Simulation summary

| formula | symmetry | case | method | remark | result |
|---|---|---|---|---|---|
| clean Co(0001) | - | band of the Co-S stretch of S bonded to C and three Co (mixed with the skeletal bend at S bonded to C and three Co; skeletal bend at Co bonded to 9 Co and S; the higher in wavenumber of 2 such; one mode per cell) at the reacting site after the step EtSH → SEt* + H* (EtSH dissociates at a bond to H), slab model with a cell area of 0.8 nm² | r2SCAN+rVV10 | such values missed their lab check in r2SCAN+rVV10; the product may have lower forms | harmonic frequency ω 379 cm⁻¹; harmonic frequency of the deuterated isotopologue (D replacing H) 355 cm⁻¹ |
| an extra La atom in silicon-rich hydrogenated amorphous silicon nitride (SiN:H) with 13% H | - | charge +1, mean over cells | r²SCAN | the glass is a bond-switching model | total spin moment at the transition state (TS) of the hop 0.0 μB; La nearest-neighbor distance at the top of the migration barrier 2.17 Å; strain energy of the glass at the transition state of migration 5.39 eV |
| Ta at the Σ7 (321)[-111] symmetric tilt grain boundary in fcc Cu | - | substituting for Cu, 1.05 solute atoms per nm² | r2SCAN + Landauer transport | this method missed its lab check on pure metals' clean boundaries; may not be converged | change in specific resistance relative to the clean grain boundary 0.183 fΩ m²; AR 0.340 fΩ m²; R̄ 28.0 %; Landauer conductance divided by cross-sectional area 0.8241 ×10¹⁵ S/m² |
| amorphous multicomponent oxide with In, Ga and Zn cations in a mole ratio of 3:2:1 | - | O atom (bonded to 3 In and 1 Zn at 2.00 to 2.22 Å), quenched, defect-free, sample ID 5 | LAK on r2SCAN geometries | such values missed their lab check; a learned potential made the glass | NQCC C_Q for ¹⁷O 0.96 MHz |
| zinc-blende ZnTe | - | antimony substituting for zinc (SbZn), ground-state structure at each charge state q | HSE | not checked against measurements | (0/1+) donor level above the valence band 1.40 eV; shift per unit pressure of the (+1/0) defect level measured from the valence band edge, E_T − E_V -32 meV/GPa; d[E_C − ε(+1/0)]/dP 141 meV/GPa |
| zircon (ZrSiO4) | - | hydrogen-lanthanum pair (H_i–La_Zr), charge +1, spin 1/2, about C1 symmetry, nucleus: Si with 4 O at 1.60 to 1.68 Å, 1.68 Å from the atom with the most spin | PBEsol on HSE06 geometries | this charge is never the stable one; the isotropic part lacks core polarization | isotropic hyperfine interaction with the ²⁹Si nucleus 12.7 MHz; ²⁹Si anisotropic hyperfine parameter b (with A∥ = a + 2b) -0.45 MHz |
| gaseous WF4Cl | - | name: chlorotetrafluorotungsten | G0W0@ωB97X-D3(BJ)//ωB97X-D3(BJ) | not checked against measurements | ionisation energy of occupied level 1, counted from the highest, degenerate levels grouped 9.2 eV; ionisation energy of occupied level 2, counted from the highest, degenerate levels grouped 12.9 eV; ionisation energy of occupied level 3, counted from the highest, degenerate levels grouped 13.2 eV; ionisation energy of occupied level 4, counted from the highest, degenerate levels grouped 13.4 eV; ionisation energy of occupied level 5, counted from the highest, degenerate levels grouped 14.6 eV; ionisation energy of occupied level 6, counted from the highest, degenerate levels grouped 14.9 eV |
| alpha-Al2O3 | R-3c | fluorine-carbon pair (FO–CAl), charge +1, spin 1/2, about C1 symmetry, nucleus: F with 3 Al at 1.85 to 2.11 Å, part of the defect, 2.97 Å from the atom with the most spin | DD-PBE0 on HSE06 geometries | - | ¹⁹F isotropic hyperfine interaction A_iso 10.0 MHz; anisotropic hf coupling A_aniso of ¹⁹F (A∥ = A_iso + 2A_aniso) 2.10 MHz; Voronoi atomic spin population ρ 0.001 electrons |
| amorphous form of ZrF4 | - | top Zr atom (originally bonded to 6 F) carrying 1 Br (the surface has 1 F fewer), in-plane supercell area: 1.39 nm2 | r2SCAN+rVV10 | one site of one small amorphous model | q_Bader(Zr) 2.75 e; outward atomic displacement of Zr 0.00 Å; shortest zirconium–surface bond length 2.02 Å; number of bonds still linking the Zr atom to the surface 5 |
| HfO2 | Pca21 | titanium-silicon pair (TiHf–SiHf), charge -3, spin 3/2, about C1 symmetry, nucleus: Hf with 7 O at 2.09 to 2.19 Å, 3.91 Å from the atom with the most spin | DD-PBE0 on HSE06 geometries | hardly checked against measurements for such a metal; a state with opposed spins is lower; the ground state is unsure; the electron may be partly the host's own; the isotropic part lacks core polarization | A_iso(¹⁷⁷Hf) 3.84 MHz; dipolar ¹⁷⁷Hf hyperfine coupling constant T (A∥ = a_iso + 2T) 0.19 MHz |
| protonolysis reaction GeClF3(g) + HF(g) → GeF4(g) + HCl(g) | - | - | PBE0-D3(BJ)//ωB97X-D3(BJ) | the same calculation in ωB97M-V missed its lab check on activation energies | Δ‡H at 298 K (singlet PES, referenced to separated reactants) 84.5 kJ/mol |
| amorphous In-Ga oxide (In:Ga = 3:1) | - | Ga atom (bonded to 4 O; 3.72 Å from the defect) at an O vacancy holding one H (charge +1; as H on metal; the missing O was bonded to 3 In and 1 Ga; nearest metals Ga at 1.8 Å, In at 2.2 Å, In at 2.3 Å, In at 2.8 Å and Ga at 3.4 Å) | r²SCAN | not checked against measurements; a learned potential made the glass; without the cell's charged background, about 0.2 eV higher per unit of positive charge; with the core hole its sign may differ | initial-state Ga 1s core-level binding energy shift relative to the Ga average in the defect-free film 0.29 eV; initial-state chemical shift of the Ga 1s XPS binding energy from the same atom's defect-free value 0.09 eV |
| zinc-blende GaSb | F-43m | sodium substituting for gallium (NaGa), net charge -2, off-centre Na in the optimised geometry, akin to an interstitial with an adjacent vacancy | r²SCAN | - | off-centre shift of sodium relative to the lattice site 2.30 Å |
| reaction Ru(cymene)(chd)* + O* → Ru(cyclo[C(CH(CH2)(CH3))CHCHC(CH3)CHCH])(chd)* + OH* on Ru(10-15) precovered with 5.9 O per nm² | - | 1.69 nm² cell, chd: 1,3-cyclohexadiene, cymene: p-cymene | RPBE//rev-vdW-DF2 | the layer rearranges into a higher form than its reference, and a lower one may exist; an adsorbate's ring lies on the surface, and has nearly left its metal; an adsorbed state may be short-lived; it may split as it lands; the barrier may be far too high, as the path may not begin at the reactant's lowest pose; the search may have missed a lower arrangement of the layer | E_a relative to separately adsorbed reactants 1.86 eV |
| IrO2 | P42/mnm | Pt migration by the interstitial mechanism | r²SCAN | not checked against measurements; a structure wasn't relaxed in its final electronic state | diffusion barrier along [001] 0.37 eV; barrier to long-range 3D migration 2.05 eV; solution energy at the highest saddle point, relative to bulk Pt 6.71 eV |
| Mn atom occupying an interfacial Si site in the CoSi2(111)/3C-SiC(111) coincidence structure (both slabs Si-terminated) | - | solute coverage 1 atom per 1.10 nm², 9:13 coincidence cell, 13.9° rotation, SiC strained 1.5% and 1.5% | r²SCAN | not checked against measurements; an idealized interface, with no sites tried inside the SiC | energy to move a solute from a substitutional site in bulk CoSi2 to the CoSi2 fracture surface (negative if bound) -0.77 eV |
| chlorine substituting for oxygen in amorphous InGaZnO4 generated with a cooling rate of 270 K/ps | - | oxygen site, nearest neighbors in the defect-free cell: Ga 1.84 Å, Zn 2.05 Å, In 2.14 Å, Zn 2.18 Å | DD-PBE0 | a learned potential made the glass; not checked against measurements; one site in one model; includes a lasting rearrangement of the glass | Fermi level, counted upwards from the conduction band minimum, at which the ion takes two electrons and parts into a neutral O vacancy and a distant ion (charge +1) -0.07 eV |
| MoCl5 on chlorinated rutile TiO2(110) (2.6 terminal Cl and 2.6 bridging Cl per nm²) | - | not dissociated, surface concentration 0.87E14 cm-2 | r2SCAN+rVV10 | - | length of the shortest adsorbate-to-surface Mo-Cl bond 2.56 Å; length of the shortest adsorbate-to-surface Cl-Ti bond 2.51 Å; largest change in Mo–Cl bond distance upon adsorption 0.300 Å |
| H elimination from adsorbed SiH2I2 to adsorbed SiHI2 on Si-terminated PtSi(011) (lattice axes b < a < c) carrying 6.3 Cl/nm² | - | periodic surface cell of 1.58 square nanometres | harmonic transition-state theory on RPBE//rev-vdW-DF2 | the surface itself rearranges; the reactant is unbound in this method, so this means little | lg(k_fwd/s⁻¹) at 200 °C -15.6; lg(k_fwd/s⁻¹) at 300 °C -10.9; lg(k_fwd/s⁻¹) at 400 °C -7.5 |
| RuTi | Pm-3m | lithium diffusion via vacancies, occupying the Ru lattice site, associated with a missing Ru atom | r²SCAN | - | net Bader charge of the Li atom in the transition state 0.81 e; local magnetic moment on Li in the transition state 0 μB; V_rel (saddle point) 2.2 Å^3; d_min(Li-Ti) at the TS 2.63 Å; d_min(Li-Ru) at the TS 2.99 Å |
| amorphous Ga-Zn oxide (Ga:Zn = 2:1) | - | O atom (bonded to 1 Ga and 2 Zn; to 1 Ga and 3 Zn without the defect; 3.13 Å from the defect) at an O vacancy holding two H (charge 0; as two H on metals; the missing O was bonded to 2 Ga and 2 Zn; nearest metals Ga at 2.2 Å, Ga at 2.4 Å, Zn at 2.5 Å, Zn at 2.6 Å and Ga at 3.6 Å) | r²SCAN | such values missed their lab check; a learned potential made the glass | NQCC C_Q for ¹⁷O 4.22 MHz; asymmetry parameter of the nuclear quadrupole interaction 0.64 |
| GaAs(110) (clean surface) | - | etch step *GaBr + HBr(g) → *GaBr-Br + H (on 1 As), where Br is shared with Ga (HBr splitting its H-Br bond; once the site has reacted with 1 HBr), lateral cell size: 1.35 nm² | r2SCAN+rVV10 | the molecule first splits at other atoms; the saddle covers only a later part of the step | zero-point correction to the activation barrier (from the start of the path) 0.00 eV; ZPE correction to the transition-state energy relative to the separated reactants 0.06 eV |
| GeH4 adsorbed on a bare GaN(10-10) slab | - | coverage 1.01 per nm², reacted: split into GeH3 (on N) and H (on Ga), 1 Ge-H bond opened | RPBE-D3//r2SCAN+rVV10 | not checked against measurements; other products may be lower | adsorption energy with surface reaction, referenced to the gas-phase molecule (exothermic negative) -1.73 eV |
| antipolar orthorhombic (Pbca) ZrO2 co-doped with 6.25 cat.% Mg and 6.25 cat.% Mo | - | stress-free, Zr28Mg2Mo2O64 SQS supercell, one configuration | r²SCAN | not checked against measurements | energy relative to the polar orthorhombic Pca2_1 phase -0.1 meV per formula unit |